Calculated properties

1. Rb4AuS in P4/nmm: r²SCAN+rVV10 formation enthalpy -0.55 eV atom⁻¹
2. Nb3Rh7 in C2/m: r²SCAN+rVV10 formation enthalpy -0.54 eV atom⁻¹
3. RbSm2CuSe4 in Cmcm: r2SCAN formation enthalpy -1.76 eV atom⁻¹
4. Ca4IrO6 in R-3c: r2SCAN formation enthalpy -2.60 eV atom⁻¹
5. NaPd3O4 in Pm-3n: r2SCAN formation enthalpy -0.89 eV atom⁻¹
6. Cu8MnV7O32 in Cm: r²SCAN+U+rVV10 formation enthalpy -1.42 eV atom⁻¹
7. La8Ir24Ga15As in Cmm2: r2SCAN formation enthalpy -0.75 eV atom⁻¹
8. ZrRhZn in Cmcm: r2SCAN formation enthalpy -0.73 eV atom⁻¹
9. Y2SiSe in I4_1/amd: r2SCAN formation enthalpy -1.53 eV atom⁻¹
10. Cu2ZrSe2S in C2/m: r2SCAN formation enthalpy -0.94 eV atom⁻¹
11. BaFe31 in Fm-3m: r2SCAN formation enthalpy 0.16 eV atom⁻¹
12. Li3Zn2SbO6 in C2/m: HSE06 formation enthalpy -1.75 eV atom⁻¹
13. NiSi64 in P-43m, non-spin-polarized: r²SCAN+rVV10 formation enthalpy 0.01 eV atom⁻¹
14. hexagonal ScRuSi: r²SCAN+rVV10 formation enthalpy -0.97 eV atom⁻¹
15. SrZnGe2 in Cmcm: r²SCAN+rVV10 formation enthalpy -0.45 eV atom⁻¹
16. Pb4Zr3TiO12 in P1: HSE06 formation enthalpy -2.48 eV atom⁻¹
17. Mg2HgTe3 in Cmc2_1: r2SCAN formation enthalpy -0.76 eV atom⁻¹
18. La3RuGe3 in Cmcm: r2SCAN formation enthalpy -0.78 eV atom⁻¹
19. PrRhI in P-3m1: r²SCAN+rVV10 formation enthalpy -1.14 eV atom⁻¹
20. BaMnCuAs2 in P4/nmm: r2SCAN formation enthalpy -0.80 eV atom⁻¹
21. TiCu3Zn in Cmcm: r2SCAN formation enthalpy -0.13 eV atom⁻¹
22. La2Mn6Rh7WO24 in P-1: HSE06 formation enthalpy -1.70 eV atom⁻¹
23. Ag2HgSnTe3S in Cm: r²SCAN+rVV10 formation enthalpy -0.17 eV atom⁻¹
24. Ag8Hg4Ge3VO16 in Cm: r2SCAN formation enthalpy -0.89 eV atom⁻¹